DFT results

Ga₄In₂N₅As (space group P3), neutral indium self-interstitial, 36-atom simulation cell; PBEsol; computed energy separation between the highest filled and lowest empty states 0.000 eV
Ge₂Sb₄STe₇ (space group Cm); rVV10; computed energy separation between the highest filled and lowest empty states 0.041 eV
SnSi₇ (space group I4̄2m), antimony on the tin site, substituted fraction x = 1/4; GFN1-xTB (tight binding); computed energy separation between the highest filled and lowest empty states 0.000 eV
SnGe₂Si₅ (space group I4̄2m), neutral vacancy on the germanium sublattice, 32-atom simulation cell; vdW-DF-cx; computed energy separation between the highest filled and lowest empty states 0.000 eV